Task: estimate the hybrid DFT (HSE06) result for MnFeSn [Pnma] (-1.2% biaxial strain in the (001) plane).
Answer: theoretical band gap Eg 0.00 eV

Task: estimate the vdW-DF-cx result for L12 CoPt3.
Answer: theoretical band gap Eg 0.00 eV

Q: What does r2SCAN+D3(BJ)+SOC give for Ba2Nb5O9 [P4/mmm] (+2.25% biaxial strain in the (100) plane, other dimensions held)?
A: The theoretical band gap Eg is 0.00 eV.

Task: estimate the HSE12+SOC result for Y2TaMoCSi2 [Cm] (on the lattice of Y2CrMoCSi2).
Answer: theoretical band gap Eg 0.00 eV